According to harmonic transition-state theory on r²SCAN+rVV10//rev-vdW-DF2, CH3CH2OH* dissociating to CH3CH2O* + H* on Ir(111) at 2.5 Me-amd/nm² (1.61 nm² cell, Me-amd: N,N'-dimethylacetamidinate) (remark: the same calculation in rev-vdW-DF2 missed its lab check on clean surfaces' barriers) has a log10(k1/s⁻¹), forward step, T = 200 °C of 7.2, a log10(k1/s⁻¹), forward step, T = 300 °C of 8.0, a log10(k1/s⁻¹), forward step, T = 400 °C of 8.6 and a base-10 logarithm of the per-site reverse rate constant in s⁻¹ at 300 °C and unit coverages of 7.9.
According to harmonic transition-state theory on optB88-vdW//rev-vdW-DF2, *NiCl2 → *NiCl + *Cl on Ni2Al3(10-11) (Al-terminated) (remark: the same calculation in rev-vdW-DF2 missed its lab check on barriers; it probably has a faster way to split) has a log10(k1/s⁻¹), forward step, T = 200 °C of 11.4, a log10(k1/s⁻¹), forward step, T = 300 °C of 11.6, a log10(k1/s⁻¹), forward step, T = 400 °C of 11.7, a base-10 logarithm of the per-site reverse rate constant in s⁻¹ at 300 °C and unit coverages of 9.4 and a log10 of the probability of reaction per surface impingement from the gas at 300 °C of 0.0.
At the harmonic transition-state theory on r²SCAN+rVV10//rev-vdW-DF2 level, the decomposition of chemisorbed or physisorbed HfNF3 to surface-bound HfNF2 and F on Hf/N-terminated HfN(100) (remark: the same calculation in rev-vdW-DF2 missed its lab check on barriers) shows a log10(k1/s⁻¹), forward step, T = 200 °C of -1.5, a log10(k1/s⁻¹), forward step, T = 300 °C of 1.0, a log10(k1/s⁻¹), forward step, T = 400 °C of 2.8 and a base-10 logarithm of the per-site reverse rate constant in s⁻¹ at 300 °C and unit coverages of 6.7.
At the harmonic transition-state theory on r²SCAN+rVV10//rev-vdW-DF2 level, the reaction SiHCl3* → SiCl3* + H* on Si-terminated NiSi2(111) precovered with 5.2 CH2CHCH2 per nm² (1.15 nm² cell) (remark: the same calculation in rev-vdW-DF2 missed its lab check on clean surfaces' barriers; the surface itself rearranges; the layer has a lower arrangement that the search missed; the search may have missed a lower arrangement of the layer; no saddle was found on the path; may be too fast, as any rise to the separated fragments isn't counted) shows a log10(k1/s⁻¹), forward step, T = 200 °C of 2.2, a log10(k1/s⁻¹), forward step, T = 300 °C of 4.2 and a log10(k1/s⁻¹), forward step, T = 400 °C of 5.7.
According to harmonic transition-state theory on RPBE//rev-vdW-DF2, the formation of NH2NH* and H* from N2H4* on the Rh(111) slab with Cp preadsorbed at a surface density of 1.3 nm⁻² (1.57 nm² cell) has a log10(k1/s⁻¹), forward step, T = 200 °C of 6.6, a log10(k1/s⁻¹), forward step, T = 300 °C of 7.7, a log10(k1/s⁻¹), forward step, T = 400 °C of 8.5 and a base-10 logarithm of the per-site reverse rate constant in s⁻¹ at 300 °C and unit coverages of 4.5.
At the harmonic transition-state theory on rev-vdW-DF2 level, the reaction Ru(C2H5)Cp(CO)2* + O* → Ru(cyclo[CCHCHCHCH])(C2H5)(CO)2* + OH* on Ru(0001) precovered with 5.0 O per nm² (1.59 nm² cell) (remark: this method missed its lab check on clean surfaces' barriers; may be too fast, as any rise to the separated fragments isn't counted) shows a log₁₀(k1/s⁻¹), forward step, per site with θ = 1 for each adsorbed reactant, T = 200 °C of 3.9, a log₁₀(k1/s⁻¹), forward step, per site with θ = 1 for each adsorbed reactant, T = 300 °C of 5.4 and a log₁₀(k1/s⁻¹), forward step, per site with θ = 1 for each adsorbed reactant, T = 400 °C of 6.5.
At the harmonic transition-state theory on optB88-vdW//rev-vdW-DF2 level, the reaction Cu(iPr-amd)* → Cu* + iPr-amd* on Al-terminated θ-CuAl2(001) precovered with 2.7 CH3CH(CH2)CH3 per nm² (1.83 nm² cell, iPr-amd: N,N'-diisopropylacetamidinate) (remark: the same calculation in rev-vdW-DF2 missed its lab check on clean surfaces' barriers; the surface itself rearranges; the layer rearranges into a lower form than its reference; counts from the reactant's rearranged layer; the search may have missed a lower arrangement of the layer; may be too fast, as any rise to the separated fragments isn't counted) shows a log10(k1/s⁻¹), forward step, T = 200 °C of 5.0, a log10(k1/s⁻¹), forward step, T = 300 °C of 6.3 and a log10(k1/s⁻¹), forward step, T = 400 °C of 7.2.
According to harmonic transition-state theory on rev-vdW-DF2, the elementary step SiH3CH3* → CH3* + SiH3* on NiSi(111) (Ni/Si termination) precovered with 2.6 PF3 per nm² (1.16 nm² cell) (remark: this method missed its lab check on clean surfaces' barriers) has a log10(k1/s⁻¹), forward step, T = 200 °C of -4.0, a log10(k1/s⁻¹), forward step, T = 300 °C of -1.3, a log10(k1/s⁻¹), forward step, T = 400 °C of 0.7, a base-10 logarithm of the per-site reverse rate constant in s⁻¹ at 300 °C and unit coverages of -11.3 and a decadic logarithm of the reactive sticking coefficient at 300 °C in the absence of blocking by the layer of -13.8.